monoclinic ordered Mg₀.₅Zn₀.₅O in #8, -1% (010) biaxial strain; SevenNet-0 (machine-learned potential); mean atomic volume 12.2 A^3/atom
orthorhombic MgSiV₂O₈ in #38; PET-OMat-S (machine-learned potential); mean atomic volume 11.4 A^3/atom
TiNb3N2 in Imm2; r2SCAN; mean atomic volume 13.3 A^3/atom
tetragonal TiTaNbCo₉ in #99; revPBE+SOC; calculated E_gap 0.00 eV
orthorhombic InGaAlAs₃ in #44, -1% strain applied along the [010] axis; PBE; calculated E_gap 0.27 eV
8H-silicon carbide; LDA; harmonic average of the effective mass of holes over crystal directions 0.642 mₑ; vs measured: SiC (6H, P63mc): hole mass 1 m_e
monoclinic ordered CoGe₀.₅Si₀.₅ in #4, -1% (001) biaxial strain; PBEsol; lattice constant a 4.440 angstrom; cell length b 4.441 angstrom; c-axis lattice parameter 4.539 angstrom; density 8.111 g/cc; average nearest-neighbor distance ⟨d_NN⟩ 2.317 angstrom; d_min(Si–first shell) 2.305 angstrom
orthorhombic NbTi₃Si₄ in #47, +2.4% (001) biaxial strain; LDA (VWN); density of electronic states g(E) within roughly 0.2 eV on either side of the Fermi level 0.628 states/eV per atom